First-principles data

Formula & Space group & Case & Functional & Remark & Result \\
\hline
HoVO$_3$ & Pnma, orthorhombic & (121) surface & HSE06, as a correction to r²SCAN+rVV10 & 4f levels left out & HSE06 ionization potential 5.24 eV; EA (HSE06) 2.88 eV \\
Hf$_2$Rh & I4/mmm, tetragonal & - & DFT-r2SCAN & - & mean atomic volume 18.5 Å^3/atom \\
Hf$_3$Cu$_4$Si$_4$ & Immm, orthorhombic & (015) surface & DFT-r2SCAN & - & work function φ 4.27 eV \\
Ti2WGa & P4/mmm & (001) surface & DFT-r2SCAN & - & surface energy σ 1.94 J/m^2 \\